Calculated properties

Calculations on Fe$_3$In$_2$S$_2$ (R$\bar{3}$m) with r2SCAN yield a mean net atomic charge of Fe from Bader analysis of 0.35 e, a mean net atomic charge of In from Bader analysis of 0.39 e and a mean net atomic charge of S from Bader analysis of -0.92 e.
With r2SCAN, we obtain for ScCu$_5$Zn$_2$ (P4/mmm) a mean net atomic charge of Sc from Bader analysis of 1.54 e, a mean net atomic charge of Cu from Bader analysis of -0.30 e and a mean net atomic charge of Zn from Bader analysis of -0.02 e.